AlGaAs2 (Pmn21) by DFT-PBEsol -> energy relative to the P3m1 ordering 0.206 meV/atom